r²SCAN run on amorphous InGaZnO4 (cooled at 3 K/ps), Ga atom (bonded to 5 O; 3.94 Å from the defect) at an O vacancy (charge 0; the missing O was bonded to 1 In, 1 Ga and 2 Zn; nearest metals Ga at 1.6 Å, Zn at 1.9 Å, Zn at 2.5 Å, In at 2.5 Å and Ga at 3.5 Å) (remark: not checked against measurements; a learned potential made the glass; with the core hole its sign may differ) finished: initial-state Ga 1s binding-energy shift (relative to its element's mean in the defect-free film) = -0.50 eV, initial-state Ga 1s binding-energy shift (relative to the same atom without the defect) = 0.10 eV
HSE06-D3//r2SCAN+rVV10 run on Si2Cl6-adsorbed α-cristobalite SiO2 (101) surface, 4.9 single silanol groups/nm², coverage 0.61 per nm², intact (remark: the same calculation in r2SCAN+rVV10 missed its lab check) finished: adsorption energy (negative if bound) = -0.68 eV
GGA-PBEsol run on Ta in Im-3m, in tension along [100], other stresses relaxed (remark: not checked against measurements) finished: engineering tensile strain at the peak stress = 16.7 %
CCSD(T)//ωB97X-D3(BJ) run on the gas-phase ion-pair formation e⁻ + Y(OMe)2 → Y(OMe)⁺ + OCH3⁻ + e⁻ (remark: not checked against measurements) finished: thermochemical threshold energy at 0 K = 8.89 eV
PW6B95-D3(BJ)//ωB97X-D3(BJ) run on gas-phase ligand exchange Ir(C2H4)2Cp + AlH3 → IrH(C2H4)2 + AlH2Cp (remark: not checked against measurements; one step's saddle wasn't found in DFT) finished: transition-state enthalpy at 298 K (relative to the separated reactants, singlet path, step 1 of 2) = 25.6 kJ/mol
r2SCAN+rVV10 run on one indium atom on an unsupported 1H-phase MoTe2 monolayer with one tellurium vacancy on the upper side (remark: this method missed its lab check) finished: binding energy (at its deepest site, against the free atom, positive if bound) = 2.88 eV, energy relative to the free atom (at the transition state for passing through) = 0.82 eV, energy relative to bulk In (at its deepest site) = -0.23 eV, energy relative to bulk In (at the transition state for passing through) = 3.47 eV, energy relative to an adatom on the pristine sheet (at its deepest site) = -1.61 eV, energy relative to an adatom on the pristine sheet (at the transition state for passing through) = 2.09 eV
HSE06 on r2SCAN geometries run on amorphous indium gallium zinc oxide with an atomic ratio of In:Ga:Zn = 2:1:2, O atom (bonded to 3 In and 1 Zn; 2.85 Å from the defect) at an O vacancy holding one H (charge +1; as H on metal; the missing O was bonded to 2 In, 1 Ga and 1 Zn; nearest metals Zn at 1.9 Å, In at 2.2 Å, Ga at 2.4 Å, In at 2.6 Å and Zn at 3.1 Å) (remark: such values missed their lab check; a learned potential made the glass) finished: quadrupole coupling C_Q of ¹⁷O = 3.13 MHz
RPBE//rev-vdW-DF2 run on reaction 3 RhCp(CO)2(g) + 4 SiH4(g) → Rh3Si4(s) + 3 CpH(g) + 6 CO(g) + 13/2 H2(g) (remark: this method missed its lab check, putting depositions too far uphill) finished: electronic reaction energy = -0.78 eV, reaction free energy with each gas at 1 bar (200 °C) = -6.11 eV, reaction free energy with each gas at 1 bar (300 °C) = -7.14 eV, reaction free energy with each gas at 1 bar (400 °C) = -8.18 eV
transition-state theory on rev-vdW-DF2//r2SCAN+rVV10 run on Cu(111) (clean surface), reaction [C5H4N]* + HfCp(NMe2)3 → NMe2* + [C5H4N]Hf(C5H5)(NMe2)2* (HfCp(NMe2)3 = (cyclopentadienyl)tris(dimethylamido)hafnium) at a full inhibitor layer of pyridine (bound by pyridine → C5H4N* + ½ H2; 4.7 per nm²), 1.48 nm² cell, gas at 10 Pa (remark: not checked against measurements; from a constrained structure, not a true saddle; the final products' energy is unknown; with estimated vibrations) finished: log10 of the net rate per site in s⁻¹, ignoring competing reactions (150 °C) = -63.4, log10 of the net rate per site in s⁻¹, ignoring competing reactions (250 °C) = -51.8, log10 of the net rate per site in s⁻¹, ignoring competing reactions (350 °C) = -43.9
PBEsol (partly with r2SCAN force constants) + T-matrix and Boltzmann transport run on c-boron monoarsenide, N_As center, neutral, 1e20 defects/cm³ (remark: the same calculation in r2SCAN missed its lab check) finished: mean phonon-defect scattering rate (1.5 THz) = 0.16 ns⁻¹, mean phonon-defect scattering rate (2 THz) = 0.47 ns⁻¹, mean phonon-defect scattering rate (3 THz) = 2.2 ns⁻¹, mean phonon-defect scattering rate (4 THz) = 11 ns⁻¹, mean phonon-defect scattering rate (6 THz) = 60 ns⁻¹, mean phonon-defect scattering rate (8 THz) = 66 ns⁻¹
ωB97M-V//r2SCAN+rVV10 run on NH2/InP(110) adsorption system with a bare substrate, coverage 0.68 per nm², intact (remark: the same calculation in r2SCAN+rVV10 missed its lab check) finished: adsorption energy (negative if bound) = -1.67 eV
RPBE ΔSCF on r2SCAN+rVV10 geometries run on bare W(110) slab, N atom (in C8H23N4Zr; bonded to 2 C and Zr) of reacted Zr(NMe2)4 (split into C8H23N4Zr (on W) and H (on W)), coverage 0.88 per nm² (remark: its lab check passed, but had no case like this; other products may be lower; the hole is probably overscreened in this small cell; a charge-transfer final state, so the main line may lie higher) finished: core-level N 1s binding energy (from the Fermi level, calibrated to one measured line) = 398.26 eV
ωB97M-V//ωB97X-D3(BJ) run on gaseous TiCl(OMe), name: chloro(methoxo)titanium finished: Ti 4s share of the extra electron's orbital in the relaxed anion = 59 %, Ti 3d share of the extra electron's orbital in the relaxed anion = 36 %, share of the extra electron's orbital in the relaxed anion that lies outside the free atoms' occupied shells = 5 %, root-mean-square radius of the extra electron's orbital in the relaxed anion = 2.2 Å
scalar-relativistic CCSD(T) run on an isolated pair of neutral O and Re atoms, lowest electronic state found, head-on collision, by centre-of-mass energy (remark: not checked against measurements; lacks spin-orbit coupling, which matters here) finished: distance of closest approach (at 1 eV) = 1.319 Å, distance of closest approach (at 3 eV) = 1.283 Å, distance of closest approach (at 10 eV) = 1.197 Å, distance of closest approach (at 30 eV) = 1.061 Å, distance of closest approach (at 100 eV) = 0.864 Å
DD-r2SCAN run on HfO2 in Pca21, Ti on Hf's site next to a vacancy of O, in its lowest form at each charge (remark: the supercell may bias an open shell's anisotropy; not checked against measurements) finished: lowest principal value of the elastic dipole (positive if it expands the crystal) (charge +1, Fermi level at the valence band top) = -10.1 eV, middle principal value of the elastic dipole (positive if it expands the crystal) (charge +1, Fermi level at the valence band top) = -3.8 eV, highest principal value of the elastic dipole (positive if it expands the crystal) (charge +1, Fermi level at the valence band top) = 2.4 eV
r²SCAN run on oxygen impurity at the CSL Σ9 (114)[1-10] symmetric tilt boundary in fcc rhodium, one solute atom per 1.23 nm² (remark: this method missed its lab check) finished: segregation energy from an interstitial site in bulk Rh (negative if bound) (most stable site) = -1.24 eV
r2SCAN + Landauer transport run on asymmetric 43.1° grain boundary (3 -15 5)/(13 -9 3) (Σ37) in bcc Mo (remark: this method missed its lab check) finished: specific resistance = 1.03 fΩ m², mean electron reflection probability (incident from the (3 -15 5) grain) = 55.8 %, mean electron reflection probability (incident from the (13 -9 3) grain) = 54.7 %, Landauer conductance per area = 0.5386 ×10¹⁵ S/m²
r²SCAN run on amorphous In-Ga-Zn oxide (In:Ga:Zn = 1:1:4), Zn atom (bonded to 4 O at 1.90 to 2.07 Å), defect-free, quenched sample 4 (remark: such values missed their lab check; a learned potential made the glass) finished: quadrupole coupling C_Q of ⁶⁷Zn = -24.4 MHz, field-gradient asymmetry η = 0.82
RPBE on rescaled r2SCAN geometries run on tantalum monoarsenide in I41md, tetragonal, free-standing wire, 0.43 nm across and running along [110],, 4 atoms per repeat, as Ta2As2 (remark: not checked against measurements) finished: excess energy over the bulk crystal (0 K) = 1.500 eV/atom, excess energy per nominal surface area (0 K) = 1.45 J/m²
B2GP-PLYP-D3(BJ)//ωB97X-D3(BJ) run on gas-phase dissociative electron attachment e⁻ + Y(EtCp)2 → Y(EtCp)⁻ + EtCp (remark: not checked against measurements; spin-contaminated) finished: thermochemical threshold energy at 0 K = 3.95 eV
HSE06+rVV10 on r2SCAN+rVV10 geometries run on Cu adatom on a free-standing 1H-WSe2 monolayer with a nearest-neighbour Se divacancy in the top layer (remark: the same calculation in r2SCAN+rVV10 missed its lab check) finished: binding energy (at its deepest site, against the free atom, positive if bound) = 3.06 eV, energy relative to the free atom (at the transition state for passing through) = 0.18 eV, energy relative to an adatom on the pristine sheet (at its deepest site) = -2.14 eV, energy relative to an adatom on the pristine sheet (at the transition state for passing through) = 1.10 eV
r2SCAN+rVV10 + transition-state theory with a kT/h prefactor run on an O dangling bond (backed by one Si) near the interface of SiO2 on the polar faces of 4H-SiC, 3.3 Å into the amorphous SiO2 from interface 1, the Si face, (0001), of 4H-SiC against SiO2, total charge 0, reaction: O-H + H′2 → O-H′ + HH′ (remark: one path at one site in one model; the same calculation in HSE06 missed its lab check) finished: log10 of the zero-point-corrected forward rate per second (at 125 °C) = -27.0, log10 of the zero-point-corrected forward rate per second (at 400 °C) = -10.5, log10 of the zero-point-corrected reverse rate per second (at 125 °C) = -27.5, log10 of the zero-point-corrected reverse rate per second (at 400 °C) = -10.8
RPBE//rev-vdW-DF2 run on PF3 adsorbed on the Al/Co-terminated CoAl(110) surface (remark: the same calculation in rev-vdW-DF2 missed its lab check on binding energies) finished: harmonic free energy of adsorption at 10 Pa (200 °C) = -0.06 eV, harmonic free energy of adsorption at 10 Pa (300 °C) = 0.19 eV, harmonic free energy of adsorption at 10 Pa (400 °C) = 0.44 eV
r2SCAN with a full core hole run on a-InZnO (In:Zn = 1:3), O atom (neighbours Zn at 1.93 Å (which has 4 O), Zn at 1.93 Å (4 O), Zn at 2.05 Å (4 O), In at 2.12 Å (6 O)), defect-free, quenched sample 4, 1 eV broadening, energy scale calibrated to ZnO's measured peak (remark: not checked against measurements; a learned potential made the glass) finished: peak cross-section of the O K-edge absorption (1st of 3 peaks) = 0.95 Mb, peak cross-section of the O K-edge absorption (2nd of 3 peaks) = 0.88 Mb, peak cross-section of the O K-edge absorption (3rd of 3 peaks) = 0.47 Mb
ωB97M-V//ωB97X-D3(BJ) run on gas-phase ion-pair formation e⁻ + Sn(O)Me → SnMe⁺ + O⁻ + e⁻ (remark: not checked against measurements) finished: thermochemical threshold energy at 0 K = 8.86 eV
r2SCAN ΔSCF on HSE06 geometries run on a-HfO2/a-Al2O3 stack, Al atom (bonded to 4 O at 1.82 to 2.01 Å; 1.6 Å from the defect's centre; 1.9 Å into the amorphous Al2O3 from the interface) at an O vacancy (charge 0; 0.3 Å into the amorphous Al2O3 from the interface) in a stack (remark: atoms' shifts narrowly missed their lab check; one small model of the interface; the frozen core made Al's shifts 12% off in test molecules) finished: core-level Al 2p binding-energy shift (relative to the mean line inside the amorphous Al2O3 without the defect) = -0.63 eV
transition-state theory on r2SCAN+rVV10 (no better than guessing on published processes) run on bare TiN(100) vs. a-SiO2, σ(OH) = 4.1 nm⁻², initial uptake of tricarbonyl(trimethylenemethane)ruthenium after the inhibitor butylamine (100 Pa; a full layer wherever it stays), precursor at 10 Pa (remark: this method missed its lab check on sticking probabilities; first steps on ideal surfaces, not a film's selectivity; one patch of a glass that a learned potential made; the reference surface relaxed to a lower form; the slab has a lower form; this approach missed its lab check on selectivity; uptake on TiN(100) may be too low) finished: log10 of the uptake rate on TiN(100) over that on SiO2 (150 °C) = -39.0
scalar-relativistic LDA run on an isolated pair of neutral La and Au atoms, lowest electronic state found, relative to the separate atoms (remark: not checked against measurements) finished: interaction energy (0.4 Å apart) = 9256.3 eV, interaction energy (0.45 Å apart) = 6472.4 eV, interaction energy (0.5 Å apart) = 4678.1 eV, interaction energy (0.6 Å apart) = 2579.7 eV, interaction energy (0.7 Å apart) = 1477.4 eV, interaction energy (0.8 Å apart) = 888.2 eV
HSE run on ferroelectric Pca21-phase ZrO2 with uncompensated V_O (3.12% of O sites), stress-free, Zr32O62 cell (remark: not checked against measurements) finished: Hill bulk modulus = 203 GPa, Hill shear modulus = 107 GPa
r2SCAN+rVV10 run on bare α-Al2O3(0001), surface Al atom (bonded to 3 O, and to C of the adsorbate; 0.6 Å above the adsorbate-free surface's top heavy atom) beside reacted ZnMe2 (split into CH3Zn (on O) and CH3 (on Al)), coverage 0.73 per nm² (remark: other products may be lower) finished: shortest bond length Al-O = 1.75 Å, longest bond length Al-O = 1.84 Å, bond length Al-C (to the adsorbate) = 1.96 Å
ωB97M-V//ωB97X-D3(BJ) run on gas-phase reaction InCl(PH3)⁻ → In(PH3) + Cl⁻ (remark: not checked against measurements) finished: dissociation energy at 0 K = 1.33 eV
ωB97X-D3(BJ) run on gaseous FNO2⁻, doublet, much stretched, anion of: nitryl fluoride finished: harmonic wavenumber (mode 1 of 6 in ascending order) = 213 cm-1, harmonic wavenumber (mode 2 of 6 in ascending order) = 255 cm-1, harmonic wavenumber (mode 3 of 6 in ascending order) = 487 cm-1, harmonic wavenumber (mode 4 of 6 in ascending order) = 779 cm-1, harmonic wavenumber (mode 5 of 6 in ascending order) = 1355 cm-1, harmonic wavenumber (mode 6 of 6 in ascending order) = 1606 cm-1